{"formula": "BaPtAsO6", "sg": "P312, No. 149", "xc": "r2SCAN", "spin-wave exchange stiffness D [meV Å²]": 87, "exchange stiffness constant A_ex [pJ/m]": 0.27}
{"formula": "Bi2Ir2O7(110) (Fd-3m) deposited on ThRh3(110) (Pm-3m)", "xc": "r²SCAN+rVV10", "remark": "the work of separation and contact potential missed their lab checks", "ideal work of separation [J/m2]": 3.47, "Φ(Bi2Ir2O7) − Φ(ThRh3) [eV]": 0.79}